DFT results

At the DFT-LDA level, the (110) surface of InLiO (space group P4/mmm) (4.1 Å film) shows an average DOS within approximately ±0.2 eV of the Fermi level of 0.225 states/eV per atom.